Simulation summary

* Tl3TaSe4 (space group I-43m), element: Tl: a learned potential, harmonic, on a structure that the potential relaxed and DFT didn't frequency of the softest zone-centre optic mode with a machine-learning interatomic potential (negative when imaginary) 28 1/cm, highest Γ-point phonon frequency without LO-TO splitting (machine-learning potential) 276 1/cm, MLIP-predicted frequency of the softest cell-doubling mode (negative for an unstable mode) 11 1/cm, largest imaginary phonon frequency from a machine-learning potential (given as negative, 0 if none) 0 1/cm, maximum phonon frequency (machine-learning potential) 286 1/cm, first moment of the normalised phonon DOS from a machine-learned potential 96 1/cm
* Ce4Ni15Al5 (space group Cmmm): a learned potential, harmonic, on a structure that the potential relaxed and DFT didn't frequency of the softest zone-centre optic mode with a machine-learning interatomic potential (negative when imaginary) 48 1/cm, highest Γ-point phonon frequency without LO-TO splitting (machine-learning potential) 478 1/cm, MLIP-predicted frequency of the softest cell-doubling mode (negative for an unstable mode) 24 1/cm, largest imaginary phonon frequency from a machine-learning potential (given as negative, 0 if none) 0 1/cm, maximum phonon frequency (machine-learning potential) 484 1/cm, first moment of the normalised phonon DOS from a machine-learned potential 186 1/cm
* K2Ag3InTe4 (space group P42/mcm), element: K: a learned potential, harmonic, on a structure that the potential relaxed and DFT didn't frequency of the softest zone-centre optic mode with a machine-learning interatomic potential (negative when imaginary) 15 1/cm, highest Γ-point phonon frequency without LO-TO splitting (machine-learning potential) 175 1/cm, MLIP-predicted frequency of the softest cell-doubling mode (negative for an unstable mode) 8 1/cm, largest imaginary phonon frequency from a machine-learning potential (given as negative, 0 if none) 0 1/cm, maximum phonon frequency (machine-learning potential) 175 1/cm, first moment of the normalised phonon DOS from a machine-learned potential 85 1/cm
* Nd(OH)3·2H2O (space group Pnma): a learned potential, harmonic, on a structure that the potential relaxed and DFT didn't frequency of the softest zone-centre optic mode with a machine-learning interatomic potential (negative when imaginary) 7 1/cm, highest Γ-point phonon frequency without LO-TO splitting (machine-learning potential) 3812 1/cm, MLIP-predicted frequency of the softest cell-doubling mode (negative for an unstable mode) 5 1/cm, largest imaginary phonon frequency from a machine-learning potential (given as negative, 0 if none) 0 1/cm, maximum phonon frequency (machine-learning potential) 3812 1/cm, first moment of the normalised phonon DOS from a machine-learned potential 1054 1/cm
* MnFeCo (space group Pnma): PET-OMat, harmonic (on a structure that the potential relaxed and DFT didn't) frequency of the softest zone-centre optic mode with a machine-learning interatomic potential (negative when imaginary) 134 1/cm, highest Γ-point phonon frequency without LO-TO splitting (machine-learning potential) 299 1/cm, MLIP-predicted frequency of the softest cell-doubling mode (negative for an unstable mode) 71 1/cm, largest imaginary phonon frequency from a machine-learning potential (given as negative, 0 if none) 0 1/cm, maximum phonon frequency (machine-learning potential) 306 1/cm, first moment of the normalised phonon DOS from a machine-learned potential 216 1/cm
* RaSrTh2O6 (space group P21/m): PET-MAD, harmonic, on a structure that the potential relaxed and DFT didn't frequency of the softest zone-centre optic mode with a machine-learning interatomic potential (negative when imaginary) 32 1/cm, highest Γ-point phonon frequency without LO-TO splitting (machine-learning potential) 706 1/cm, MLIP-predicted frequency of the softest cell-doubling mode (negative for an unstable mode) -15 1/cm, largest imaginary phonon frequency from a machine-learning potential (given as negative, 0 if none) -15 1/cm, maximum phonon frequency (machine-learning potential) 706 1/cm
* Cs2AgAlC6 (space group Pmm2): a learned potential, harmonic, on a structure that the potential relaxed and DFT didn't frequency of the softest zone-centre optic mode with a machine-learning interatomic potential (negative when imaginary) 30 1/cm, highest Γ-point phonon frequency without LO-TO splitting (machine-learning potential) 2029 1/cm, MLIP-predicted frequency of the softest cell-doubling mode (negative for an unstable mode) 18 1/cm, largest imaginary phonon frequency from a machine-learning potential (given as negative, 0 if none) 0 1/cm, maximum phonon frequency (machine-learning potential) 2031 1/cm, first moment of the normalised phonon DOS from a machine-learned potential 430 1/cm
* K2Zr2S5 (space group C2/m): PET-MAD, harmonic (on a structure that the potential relaxed and DFT didn't) frequency of the softest zone-centre optic mode with a machine-learning interatomic potential (negative when imaginary) 45 1/cm, highest Γ-point phonon frequency without LO-TO splitting (machine-learning potential) 378 1/cm, MLIP-predicted frequency of the softest cell-doubling mode (negative for an unstable mode) 16 1/cm, largest imaginary phonon frequency from a machine-learning potential (given as negative, 0 if none) 0 1/cm, maximum phonon frequency (machine-learning potential) 383 1/cm, first moment of the normalised phonon DOS from a machine-learned potential 188 1/cm